Q: What does PET-MAD (a learned potential) give for Mg hopping along Si¹⁺-O-Si²⁺ at a Si(111)/SiO2 interface, model E (across 14: Si-O-Si 130°)?
A: The formation energy with respect to the atom in crystalline silicon is -0.967 eV and the diffusion barrier is 0.817 eV.

Task: estimate the hybrid DFT (HSE06) result for the silicon atom hopping along the O-Si⁴⁺-O linkage around site 13 (Si-O-Si bond angles of 120° and 151°) in an amorphous SiO2 network with one oxygen vacancy.
Answer: formation energy with respect to the atom in crystalline silicon 4.50 eV, energy change ΔE of the diffusion jump -0.0375 eV and diffusion barrier 1.44 eV